Simulation summary

monoclinic Cd4ZnBe3S8 [Pc]
functional: r²SCAN+rVV10
bulk modulus B0: 76 GPa

hexagonal La2Y3Ge3 [P6_3/mcm]
functional: DFT-r2SCAN
ΔHf: -0.84 eV per atom

tetragonal LiZrPd [P4/nmm]
functional: DFT-r2SCAN
atomic volume: 17.5 Å³/atom

tetragonal Ni9SiTe2(102) slab [I4/mmm], non-spin-polarized
functional: DFT-r2SCAN
work function φ: 4.46 eV

hexagonal Ca2Ni9B [P6/mmm]
functional: r²SCAN, from the Fermi surface
⟨ωp⟩: 2.88 eV

FeB-type thorium monosilicide(010) slab
functional: r²SCAN+rVV10
work function φ: 2.99 eV

La4Pt9Ga24 [C2/m]
functional: DFT-r2SCAN
bulk modulus B0: 119 GPa

CaHgO2 [P63/mmc]
functional: DFT-r2SCAN
ΔHf: -1.92 eV per atom

SnB2O4 [R-3]
functional: DFT-r2SCAN
bulk modulus B0: 13 GPa

MnIn17Ga18As35Se [Pm]
functional: r²SCAN+rVV10
total magnetic moment per atom: 0.00 Bohr magnetons per atom

triclinic Fe2NiRhAs8 [P-1]
functional: DFT-r2SCAN
modulus of elasticity in shear: 92 GPa
tensile modulus: 223 GPa

triclinic Lu2HfS5 [P-1]
functional: r²SCAN+D4
total magnetic moment per atom: 0.00 Bohr magnetons per atom

Ca3WO6 [R3]
functional: r²SCAN+U, at 0 K, by one route
spontaneous polarization: 49.3 μC cm⁻²

HfTi2In2C2 [R-3m]
functional: DFT-r2SCAN
atomic volume: 15.7 Å³/atom

tetragonal Ta5WAs2 [P4/mmm], non-spin-polarized
functional: DFT-r2SCAN
mass per unit volume: 15.18 g cm⁻³
cohesive energy: 6.83 eV per atom
DOS at EF: 0.59 per eV per atom

triclinic Li7Sr8Mg3Ga8Al14N31 [P1]
functional: DFT-r2SCAN
total magnetic moment per atom: 0.00 Bohr magnetons per atom

CaAu4ZnIn [I-4m2]
functional: DFT-r2SCAN
mass per unit volume: 12.32 g cm⁻³
signed distance to the hull of all other phases (positive above): 19 meV atom⁻¹
cohesive energy: 3.29 eV per atom
DOS at EF: 0.35 per eV per atom

triclinic In2Ga7AlAs10 [P1]
functional: r²SCAN+rVV10
modulus of elasticity in shear: 42 GPa
tensile modulus: 105 GPa

trirutile Ta2VO6
functional: r²SCAN+rVV10
mass per unit volume: 8.21 g cm⁻³
signed distance to the hull of all other phases (positive above): -43 meV atom⁻¹
cohesive energy: 7.32 eV per atom

triclinic LiAg16Hg6RuSi8O32 [P1]
functional: DFT-r2SCAN
bulk modulus B0: 66 GPa

cubic HfCuGa [F-43m]
functional: DFT-r2SCAN
modulus of elasticity in shear: 74 GPa
tensile modulus: 187 GPa

orthorhombic CuTe2O4Br [Pca2_1], Sb_{Te}
functional: the study of a defect (r²SCAN+rVV10, against HSE06's band edges)
mid-gap defect formation energy in the most favourable chemical-potential limit: 0.83 eV

NdCoSi [P4/nmm]
functional: DFT-r2SCAN
remark: 4f moments left out
total magnetic moment per atom: 0.00 Bohr magnetons per atom

orthorhombic lithium indium oxide (LiInO2) [Pmm2]
functional: DFT-r2SCAN
ΔHf: -1.92 eV per atom